Simulation summary

Cu3TaTe2Se2 in Cmm2 was studied in r²SCAN and r²SCAN+rVV10 (remark: signs depend on the cell's orientation), where its lattice contribution to the linear electro-optic coefficient r51 equals 0.13 pm/V, its lattice contribution to the linear electro-optic coefficient r13 equals 0.41 pm/V, its lattice contribution to the linear electro-optic coefficient r33 equals -0.27 pm/V, its lattice contribution to the linear electro-optic coefficient r23 equals -0.12 pm/V and its lattice contribution to the linear electro-optic coefficient r42 equals -0.27 pm/V. Ca4GeS5 in I4 was studied in r2SCAN (remark: signs depend on the cell's orientation), where its lattice contribution to the linear electro-optic coefficient r33 equals -5.94 pm/V, its lattice contribution to the linear electro-optic coefficient r51 equals -7.35 pm/V, its lattice contribution to the linear electro-optic coefficient r41 equals 1.35 pm/V and its lattice contribution to the linear electro-optic coefficient r13 equals -0.56 pm/V.